Simulation summary

crystal  symmetry  case  functional  number of O atoms inserted per formula unit
Cr4Ge2O9  R32  element: O  the filling of voids (a learned potential's choice of filling)  1